Computed values

At the HSE06 ΔSCF on r2SCAN geometries level, the O atom (of those within 4 Å) whose 1s level changes most at an O vacancy (charge +2) in amorphous InGaZnO4 of low density (4.75 g/cm³) (remark: not checked against measurements; a learned potential made the glass; without the cell's charged background, about 0.2 eV higher per unit of positive charge; some sites aren't minima in HSE06; some sites include a lasting rearrangement of the glass) shows a mean shift in O 1s core-electron binding energy (ΔCEBE) across 31 sites, measured from the oxygen average in the defect-free film of 0.58 eV, an O 1s core-level shift (CLS) from the mean O 1s BE of the defect-free film, minimum across 31 sites of -0.28 eV, an O 1s core-level binding energy shift relative to the O average in the defect-free film (maximum over 31 sites) of 1.23 eV, an average O 1s BE shift for the 3 sites with 2 Ga and 1 Zn nearest neighbors (vs. the O mean in the defect-free film) of 0.79 eV, an average O 1s BE shift for the 4 sites with 2 In and 1 Ga nearest neighbors (vs. the O mean in the defect-free film) of 0.27 eV and an average O 1s BE shift for the 3 sites with 3 In and 1 Zn nearest neighbors (vs. the O mean in the defect-free film) of 0.11 eV.

According to PBEsol ΔSCF on r2SCAN+rVV10 geometries, an O atom (in CO; bonded to C) of reacted Mo(CO)6 (split into C5MoO5 (on Al and Ni) and CO (on Ni)) on clean NiAl(110) surface (θ = 1.08 nm⁻²) (remark: not checked against measurements; other products may be lower) has a chemical shift ΔEb of the O 1s photoelectron line against C-bonded O in Mo hexacarbonyl vapour, on adding the substrate's work function before adsorption of -2.59 eV.

At the r2SCAN ΔSCF level, an O atom (neighbours Ga at 1.89 Å (which has 4 O), Ga at 1.92 Å (5 O), Ga at 2.08 Å (5 O), In at 2.30 Å (6 O); 2.45 Å from the defect) at an O vacancy holding two H (charge 0; as two H on metals; the missing O was bonded to 1 In and 2 Ga; nearest metals Ga at 1.9 Å, Ga at 2.0 Å, In at 2.2 Å, In at 3.2 Å and Ga at 3.2 Å) in amorphous In-Ga-O with In:Ga = 1:1 (remark: not checked against measurements; a learned potential made the glass) shows a ΔEB(O 1s) with respect to the pristine-film O average of 0.37 eV.

According to r2SCAN ΔSCF, an O atom (of a hydroxyl; neighbours Zn at 1.96 Å (which has 4 O), Zn at 2.03 Å (5 O), In at 2.25 Å (5 O); H at 1.040 Å; 1.04 Å from the defect) at an O vacancy holding two H (charge +2; as one H on metal and a hydroxyl; the missing O was bonded to 1 In and 3 Zn; nearest metals Zn at 1.8 Å, In at 2.0 Å, Zn at 2.4 Å, Zn at 2.4 Å and In at 3.6 Å) in amorphous In-Ga-Zn-O (In:Ga:Zn = 5:1:6) (remark: a learned potential made the glass; includes a lasting rearrangement of the glass; without the cell's charged background, about 0.2 eV higher per unit of positive charge) has a ΔEB(O 1s) with respect to the pristine-film O average of 0.91 eV.

At the r2SCAN ΔSCF on HSE06 geometries level, an O atom (bonded to 1 Ga at 1.82 Å, 2 Zn at 2.04 to 2.09 Å and 1 In at 2.11 Å; 6.9 Å into the amorphous In3GaZn2O8 from the interface) in a stack of amorphous HfO₂/amorphous In₃GaZn₂O₈ heterostructure (remark: atoms' shifts narrowly missed their lab check; one small model of the interface) shows an O 1s core-electron binding energy shift (ΔCEBE), with the a-In₃GaZn₂O₈ interior average set to zero of 0.29 eV.

According to HSE06 ΔSCF on r2SCAN geometries, the O atom (of those within 4 Å) whose 1s level changes most at an O vacancy holding one H (charge +1) in amorphous Ga-Zn-O with Ga:Zn = 1:5 (remark: not checked against measurements; a learned potential made the glass; without the cell's charged background, about 0.2 eV higher per unit of positive charge; some sites include a lasting rearrangement of the glass) has a mean shift in O 1s core-electron binding energy (ΔCEBE) across 6 sites, measured from the oxygen average in the defect-free film of 0.18 eV, an O 1s core-level shift (CLS) from the mean O 1s BE of the defect-free film, minimum across 6 sites of -0.53 eV and an O 1s core-level binding energy shift relative to the O average in the defect-free film (maximum over 6 sites) of 0.86 eV.

At the HSE06 ΔSCF level, an O atom (bonded to 2 Ga at 1.86 to 1.87 Å and 1 Zn at 2.00 Å; 3.6 Å into the amorphous InGa3Zn2O8 from the interface) in a stack of amorphous HfO2 on amorphous InGa3Zn2O8 (remark: atoms' shifts narrowly missed their lab check; one small model of the interface) shows an O 1s core-electron binding energy shift (ΔCEBE), with the a-InGa₃Zn₂O₈ interior average set to zero of 0.29 eV.

According to HSE06 ΔSCF, an O atom (bonded to 3 Al at 1.80 to 1.91 Å; 1.9 Å from the defect's centre; 5.2 Å into the amorphous Al2O3 from the interface) at an O vacancy with added 2 F (charge 0; 5.6 Å into the amorphous Al2O3 from the interface) in a stack of amorphous Al₂O₃/amorphous InGaZnO₄ heterostructure (remark: atoms' shifts narrowly missed their lab check; one small model of the interface) has a defect-induced shift in the O 1s binding energy of the same atom of 0.59 eV.